DFT results

HSE06 predicts that SrCaHf2O6 in Pmc21 has a theoretical minimum vertical band gap of 6.000 eV.